Computed values

MgAg2Cu, film, in (100) orientation,, film thickness ca. 10 Å, Miller indices {110} in the underlying tetragonal lattice, Pd substitution at the outermost Ag positions; vdW-DF; work function: 3.9 eV
(110) RuIr2Co surface (space group P4/mmm), t_film = 7.5 Å; BLYP; work function: 4.5 eV
(110) Nb8W2Mo surface (space group C2/m), t_film = 8.5 Å; r2SCAN; work function: 3.9 eV
Al, (0001) film, about 14 Å thick; PBEsol+SOC; work function: 4.1 eV
(11-20) Nb2CN surface (space group P63/mmc), t_film = 7.8 Å; HSE06; work function: 3.6 eV
TiRuIrAl, film, in (110) orientation,, approximately 11 Å thick, with Tl on the outermost Al sites; HISS (remark: doubtful: this k-mesh is coarse for a metal); work function: 4.5 eV
MnFe6Al5, film, in (010) orientation,, ~12 Å slab cut parallel to the {110} planes of the cubic parent structure; mBEEF (remark: doubtful); work function: 4.8 eV
(001) IrPt surface (space group I41/amd), t_film = 11.6 Å; HSE06; work function: 5.8 eV